Simulation summary

crystal & space group & case & functional & remark & result \\
\hline
SrGeTeO₆(112̄0) slab & P312, no. 149 & film thickness 5.1 Å & HSE06 & - & mean nearest-neighbour distance 1.867 Å; separation of the film's two opposite outermost atomic planes 4.315 Å; minimum interatomic distance 1.680 Å \\
ZrSnS₄ & Cm, no. 8 & free-standing 2D crystal, 2L & HSE06+D3 & - & calculated band gap Eg 1.19 eV \\
Ag₃SbTe₄ & Pmn2₁, no. 31 & Sn_{Sb}, 1 out of 4 & r2SCAN & - & unit-cell edge length a 9.000 Å; unit-cell parameter b 7.840 Å; unit cell dimension c 7.492 Å; average of the 4 shortest interatomic distances from the doping site 2.780 Å; lattice volume change on a per-atom basis -0.415 % \\
Ba₂V₃O₉ & P2₁, no. 4 & P_{V} (site 1 of 3), 1 out of 6 & PBEsol+DMFT & - & maximum dynamically screened moment of a d shell in the paramagnetic state 1.004 μB; largest instantaneous d-electron local moment 1.578 μB \\
MnIr₄(110) slab & I4/m, no. 87 & film thickness 12.7 Å & SevenNet-l3i5 (machine-learned potential) & not the ground state & surface energy σ 2.81 J/m^2 \\
calcium metavanadate & C2/c, no. 15 & - & HSE12 & - & calculated Eg^dir 5.397 eV; harmonic average of the effective mass of holes over crystal directions 3.022 mₑ \\
Rh₃Pd(110) slab & P4/mmm, no. 123 & film thickness 3.8 Å & r²SCAN+SOC & - & work function Φ 5.10 eV \\
ScAu₂Si & Cmcm, no. 63 & - & HISS & - & D(E) averaged from about 0.2 eV below to about 0.2 eV above EF 0.257 states/eV per atom \\